DFT results

compound  case  functional  remark  energy as two hydroxyls less that as the whole molecule [eV]
water molecule added to amorphous gallium–zinc oxide (Ga:Zn = 5:1), either intact or as two hydroxyl groups  at a site beside a void where it rests at charge 0 as a whole molecule, with O bonded to Ga at 2.14 Å  HSE06 (relaxed in HSE06)  a learned potential made the glass; not checked against measurements, and a related check on crystals missed; one site in one model  0.09